Computed values

Formula, Space group, System, Theory, Remark, Result
Ti2ZrMoC4, R3m, "neutral C vacancy (next to 3 Mo and 3 Zr), 32-atom cell", HSE06, "doubtful: the average over energy may be far from the value at the Fermi level itself, and can even change the other way", D(E) averaged from about 0.4 eV below to about 0.4 eV above E_F 0.217 states/eV per atom
Nb3SeS, Cmcm, -, MS-B86bl, -, D(E) averaged from about 0.4 eV below to about 0.4 eV above E_F 0.516 states/eV per atom
1T-HfTe2, -, -, LDA, -, D(E) averaged from about 0.4 eV below to about 0.4 eV above E_F 0.278 states/eV per atom
Mn2CoGe, F-43m, "Hf substituting for Co, 1 in 8", r²SCAN+rVV10, doubtful, D(E) averaged from about 0.4 eV below to about 0.4 eV above E_F 0.484 states/eV per atom; degree of spin polarisation around E_F -25.47 %; total magnetic moment per cell 64.3 μ_B
LaRh6Sn4, P-6m2, -, MS-B86bl, -, D(E) averaged from about 0.4 eV below to about 0.4 eV above E_F 0.483 states/eV per atom
ordered Mg0.5Zn0.5Pt3, Fm-3m, -, r2SCAN, -, D(E) averaged from about 0.4 eV below to about 0.4 eV above E_F 0.739 states/eV per atom; mixing energy relative to MgPt3 and ZnPt3 in the Pm-3m structure 2.624 meV/atom
MoPd12Sn3, P4/mmm, -, PBEsol, -, D(E) averaged from about 0.4 eV below to about 0.4 eV above E_F 0.515 states/eV per atom; degree of spin polarisation around E_F 12.03 %; largest local magnetic moment (spin contribution) 0.632 μ_B
IrIn8O8, I4/mmm, "Cd_{In} defect (site 2 of 2), substitution level 1/16", PBEsol, -, D(E) averaged from about 0.4 eV below to about 0.4 eV above E_F 0.309 states/eV per atom; total magnetic moment per cell 0.000 μ_B; largest local magnetic moment (spin contribution) 0.000 μ_B
MoP2, Cmc2_1, -, r²SCAN+rVV10, -, D(E) averaged from about 0.4 eV below to about 0.4 eV above E_F 0.162 states/eV per atom
Sr2MgIr4Ge3, P-4m2, "V_{Ir}[0] defect (site 1 of 3), 30-atom supercell", SG4, -, D(E) averaged from about 0.4 eV below to about 0.4 eV above E_F 0.441 states/eV per atom
TaNbMoRh, F-43m, "Ag_{Rh} defect, substitution level 1/8", PBEsol, -, D(E) averaged from about 0.4 eV below to about 0.4 eV above E_F 0.859 states/eV per atom
Zr2AlN, R-3m, -, HISS, -, D(E) averaged from about 0.4 eV below to about 0.4 eV above E_F 0.315 states/eV per atom
SnAg2InBi, P3m1, -, r²SCAN+D3(BJ)-ATM, -, D(E) averaged from about 0.4 eV below to about 0.4 eV above E_F 0.359 states/eV per atom
NbZn, P4/nmm, -, mBEEF, -, D(E) averaged from about 0.4 eV below to about 0.4 eV above E_F 0.799 states/eV per atom
ThSi2-type YSi2, -, "Sc_{Y} defect, substitution level 1/10", N12, -, D(E) averaged from about 0.4 eV below to about 0.4 eV above E_F 0.438 states/eV per atom
CsUCuSe3, Cmcm, "Cu_{U}[0] defect, 36-atom supercell", optPBE-vdW, -, D(E) averaged from about 0.4 eV below to about 0.4 eV above E_F 0.609 states/eV per atom; degree of spin polarisation around E_F 87.99 %; total magnetic moment per cell 7 μ_B; largest local magnetic moment (spin contribution) 1.866 μ_B
ScCrO4, Cmcm, "Mn_{Cr} defect, substitution level 1/6", HSE06, -, D(E) averaged from about 0.4 eV below to about 0.4 eV above E_F 0.000 states/eV per atom; total magnetic moment per cell 7 μ_B; largest local magnetic moment (spin contribution) 1.595 μ_B
MgCo, Fd-3m, "V_{Co}[0] defect (site 2 of 2), 24-atom supercell", PBEsol, -, D(E) averaged from about 0.4 eV below to about 0.4 eV above E_F 0.956 states/eV per atom; degree of spin polarisation around E_F -38.55 %; total magnetic moment per cell 11.71 μ_B; largest local magnetic moment (spin contribution) 1.432 μ_B
Pd2SnTe3Se3, Cm, "V_{Pd}[0] defect (site 1 of 2), 27-atom supercell", HISS, -, D(E) averaged from about 0.4 eV below to about 0.4 eV above E_F 0.346 states/eV per atom
Mg2Ti3AlS8, R-3m, "V_{Ti}[0] defect, 28-atom supercell", HSE06, -, D(E) averaged from about 0.4 eV below to about 0.4 eV above E_F 0.025 states/eV per atom; degree of spin polarisation around E_F 16.03 %; total magnetic moment per cell 2 μ_B; largest local magnetic moment (spin contribution) 0.829 μ_B
Mg2Rh5GaB2, P4/mbm, "In_{Ga} defect, substitution level 1/4", HSE06, -, D(E) averaged from about 0.4 eV below to about 0.4 eV above E_F 0.216 states/eV per atom
TaMnTe2, -, "Te_{Mn}[0] defect in a sheet, 32-atom supercell", HSE06, -, D(E) averaged from about 0.4 eV below to about 0.4 eV above E_F 0.307 states/eV per atom; degree of spin polarisation around E_F -5.03 %; largest local magnetic moment (spin contribution) 3.293 μ_B
Ca2PdZn3Al4, P-4m2, "V_{Ca}[0] defect, 30-atom supercell", r²SCAN-L, doubtful, D(E) averaged from about 0.4 eV below to about 0.4 eV above E_F 0.484 states/eV per atom
antiperovskite Cr3NAs, -, -, HSE06, -, D(E) averaged from about 0.4 eV below to about 0.4 eV above E_F 0.350 states/eV per atom; degree of spin polarisation around E_F 60.13 %; largest local magnetic moment (spin contribution) 3.162 μ_B